Computed values

Within DFT (PBEsol), ordered Mg$_{0.5}$Zn$_{0.5}$O (P$\bar{6}$m2, No. 187) (+1.6% uniaxial strain along [0001], other dimensions held) is found to have an average nearest-neighbor distance of 2.006 Å, a minimum distance from O to its nearest neighbors of 2.006 Å and a longest O–X distance (X = first-shell neighbor) of 2.175 Å.

Within DFT (PBEsol), Nd$_2$MnO$_4$ (Fmmm, No. 69) (on the lattice of Nd2CoO4) is found to have an average nearest-neighbor distance of 2.053 Å and a mean bond length between the Mn site and its 4 nearest neighbours of 1.854 Å.

Within DFT (PBEsol), MnZnTe$_2$ (P$\bar{4}$m2, No. 115) (+1.5% biaxial strain in the (001) plane, other dimensions held) is found to have an average nearest-neighbor distance of 2.664 Å, a minimum distance from Te to its nearest neighbors of 2.659 Å and a longest Te–X distance (X = first-shell neighbor) of 2.679 Å.

lithium indium oxide (LiInO$_2$) (R$\bar{3}$m, No. 166) (+1.5% uniaxial strain along [0001], other dimensions held) was studied in DFT (PBEsol), where its average nearest-neighbor distance equals 2.213 Å, its minimum distance from Li to its nearest neighbors equals 2.258 Å and its longest Li–X distance (X = first-shell neighbor) equals 2.258 Å.

Within DFT (PBEsol), a nanosheet of NbSI$_2$ (remark: doubtful) is found to have an average nearest-neighbor distance of 2.501 Å.

Within DFT (PBE), ordered Hf$_{0.25}$Ti$_{0.75}$O$_2$ (Cmmm, No. 65) (+2% uniaxial strain along [100], other dimensions held) is found to have an average nearest-neighbor distance of 1.981 Å, a minimum distance from Ti to its nearest neighbors of 1.967 Å and a longest Ti–X distance (X = first-shell neighbor) of 2.048 Å.

Within DFT (PBEsol), a nanosheet of HfTaSSe$_3$ (+1.6% biaxial strain in its plane) is found to have an average nearest-neighbor distance of 2.544 Å, a distance between the outermost atomic planes of 3.219 Å, a minimum distance from S to its nearest neighbors of 2.467 Å and a longest S–X distance (X = first-shell neighbor) of 2.521 Å.

Within DFT (PBEsol), ordered Sc$_{0.5}$Ga$_{0.5}$N (P$\bar{3}$m1, No. 164) (on the lattice of ScAlN2) is found to have an average nearest-neighbor distance of 2.128 Å and a mean bond length between the Ga site and its 6 nearest neighbours of 2.107 Å.

Within DFT (PBEsol), a sheet of CrOCl (+2.4% biaxial strain in its plane) is found to have an average nearest-neighbor distance of 2.110 Å, a distance between the outermost atomic planes of 4.947 Å, a minimum distance from O to its nearest neighbors of 2.007 Å and a longest O–X distance (X = first-shell neighbor) of 2.027 Å.

lithium chloride (LiCl) (I4/mmm, No. 139) was studied in r²SCAN+D3(BJ) (remark: doubtful), where its average nearest-neighbor distance equals 2.437 Å and its mean bond length between the Li site and its 2 nearest neighbours equals 2.449 Å.

Within DFT (PBEsol), HfIn3N4 (Pm-3m) (on the lattice of HfSc3N4) is found to have an average nearest-neighbor distance of 2.234 Å and a mean bond length between the In site and its 6 nearest neighbours of 2.234 Å.

SrCaZr2O6 (P4/mmm) (on the lattice of SrCaTi2O6) was studied in DFT (PBE), where its average nearest-neighbor distance equals 2.117 Å and its mean bond length between the Zr site and its 6 nearest neighbours equals 1.957 Å.

Within DFT (PBE), AgCo (Pmmn, No. 59) (on the lattice of AgAl) is found to have an average nearest-neighbor distance of 2.577 Å and a mean bond length between the Co site and its 12 nearest neighbours of 2.860 Å.

La2Ni8AlGa (P-6m2) (+2.25% shear strain between [1-100] and [0001]) was studied in DFT (PBEsol), where its average nearest-neighbor distance equals 2.482 Å, its minimum distance from Ga to its nearest neighbors equals 2.404 Å and its longest Ga–X distance (X = first-shell neighbor) equals 2.465 Å.

ordered SnSe$_{0.5}$Te$_{0.5}$ (Amm2, No. 38) (+3% biaxial strain in the (001) plane, other dimensions held) was studied in rev-vdW-DF2, where its average nearest-neighbor distance equals 2.821 Å, its minimum distance from Te to its nearest neighbors equals 2.930 Å and its longest Te–X distance (X = first-shell neighbor) equals 3.220 Å.

Ti3InN (Pm-3m) (+2.25% uniaxial strain along [110], other dimensions held) was studied in DFT (PBEsol), where its average nearest-neighbor distance equals 2.257 Å, its minimum distance from N to its nearest neighbors equals 2.075 Å and its longest N–X distance (X = first-shell neighbor) equals 2.099 Å.

Within DFT (PBEsol), potassium iodide (KI) (Pm$\bar{3}$m, No. 221) (+2.4% biaxial strain in the (110) plane, other dimensions held) is found to have an average nearest-neighbor distance of 3.694 Å, a minimum distance from I to its nearest neighbors of 3.694 Å and a longest I–X distance (X = first-shell neighbor) of 3.752 Å.

BaSrMn$_2$O$_6$ (P$\bar{6}$m2, No. 187) (+2.4% uniaxial strain along [1-100], other dimensions held) was studied in r2SCAN meta-GGA (remark: not the ground state), where its average nearest-neighbor distance equals 2.083 Å, its minimum distance from Mn to its nearest neighbors equals 1.901 Å and its longest Mn–X distance (X = first-shell neighbor) equals 1.907 Å.

stannite Cu$_2$ZnGeTe$_4$ (+3% uniaxial strain along [001], other dimensions held) was studied in DFT (PBEsol), where its average nearest-neighbor distance equals 2.582 Å, its minimum distance from Te to its nearest neighbors equals 2.552 Å and its longest Te–X distance (X = first-shell neighbor) equals 2.672 Å.

Within DFT (PBE), Ge2SiN4 (Cc) (+3.6% shear strain between [100] and [010]) is found to have an average nearest-neighbor distance of 1.792 Å, a minimum distance from Si to its nearest neighbors of 1.749 Å and a longest Si–X distance (X = first-shell neighbor) of 1.798 Å.

Within DFT (PBEsol), Li$_4$TaIr$_3$O$_8$ (R$\bar{3}$m, No. 166) (on the lattice of Li4TaCo3O8) is found to have an average nearest-neighbor distance of 2.021 Å and a mean bond length between the Ir site and its 6 nearest neighbours of 2.127 Å.

Within DFT (PBEsol), a sheet of NaC12 is found to have an average nearest-neighbor distance of 1.583 Å, a distance between the outermost atomic planes of 6.442 Å, a cell length a of 4.265 Å and a mean bond length between the Na site and its 30 nearest neighbours of 3.980 Å.

ordered Hf$_{0.25}$Ti$_{0.75}$Si$_2$ (C222, No. 21) (+2% biaxial strain in the (001) plane, other dimensions held) was studied in DFT (PBEsol), where its average nearest-neighbor distance equals 2.579 Å, its minimum distance from Hf to its nearest neighbors equals 2.669 Å and its longest Hf–X distance (X = first-shell neighbor) equals 2.898 Å.

Within r2SCAN meta-GGA, TiVSi$_4$ (P2/c, No. 13) (+2% uniaxial strain along [100], other dimensions held) is found to have an average nearest-neighbor distance of 2.492 Å, a minimum distance from Ti to its nearest neighbors of 2.556 Å and a longest Ti–X distance (X = first-shell neighbor) of 2.778 Å.